First-principles data

[DFT (r2SCAN)] interstitial H atom in the vicinity of the a-ZrO₂/a-Al₂O₃ interface, within amorphous ZrO₂, 2.8 Å off interface 1, attached to 1 O in charge state q = +1, to 2 Zr in charge state q = -1 (remark: one site in one model; shallow levels aren't counted; its depth differs with its charge): stable charge state q at EF = EV (amorphous ZrO₂) = 1 e, most stable charge state when EF lies at the CBM of a-ZrO₂ = -1 e